Simulation summary

Task: estimate the r²SCAN result for Hf2Zr3Rh3 (Immm).
Answer: DOS at the Fermi level (SOC included) 0.90 per eV per atom and cohesive energy including spin-orbit coupling 6.17 eV per atom

Task: estimate the r²SCAN result for orthorhombic SrNi₅P₃ (#63).
Answer: (ρλ)_max (worst transport axis) 29.9 ×10⁻¹⁶ Ω m²

Task: estimate the r2SCAN+rVV10 result for C24H38Cu4I6N4O4 (P-1).
Answer: energy separation ΔE to the next valence band 0.19 eV

Q: What does r2SCAN+rVV10 give for wurtzite HgTe (P63mc)?
A: The compression modulus is 43 GPa.
Measurements on HgTe (F-43m) find a bulk modulus of 47.59 GPa.